Calculated properties

We ran DFT (PBEsol) on a Cr4SnS8(001) slab (#216) (10.0-Å-thick slab) and found that its workfunction is 4.99 eV.
We ran DFT-LDA on an Ag3SeF2(010) slab (#71) (7.7-Å-thick slab) (remark: doubtful) and found that its workfunction is 5.36 eV.